Simulation summary

| crystal | space group | system | theory | result |
|---|---|---|---|---|
| IrPt2PdSi4 | Pm | +1% (010) biaxial strain | r2SCAN meta-GGA | volume 14.9 Å³ per atom |
| SiS2 | P4_2/nmc | - | HLE17 | calculated band gap 2.50 eV |